According to DFT-PBEsol, orthorhombic Sn₂GePb (Pmm2) has a density of states within about 0.2 eV of the Fermi level of 0.140 states/eV per atom.